## CdI2 (space group P-3m1), substitutional Se on the I site (Se_I) (site 2 of 5), 1 in 30
HSE06+D3(BJ) results
remark: doubtful: it includes the strain energy of another functional's geometry
ΔE_sub: 2.11 eV

## Cs3Rb2CuSb2 (space group R-3m), (10-10) facet, 9.0 Å film
DFT-r2SCAN results
remark: doubtful: the cells may differ in a second way, such as a distortion that only some of them made, so their differences needn't come from the stated change
surface formation energy: 0.32 J/m2